Calculated properties

MgZnO2 in space group Pmc2₁ doped to 1.3×10²¹ cm⁻³ with Ga on the Mg sublattice (6.25% of sites), chemically ordered alloy, periodic neutral impurities, r2SCAN lattice of the undoped host, spin-orbit coupling neglected; HSE06 on r2SCAN geometries (remark: this method missed its lab check); rigid-band electron optical mass along [100] of the dopant-free host at the same carrier concentration 0.480 m_0; b-axis optical mass m*_opt (undoped host, rigid bands, same electron concentration) 0.496 m_0; optical effective mass for E ∥ c (pure host, rigid bands, equal electron count) 0.488 m_0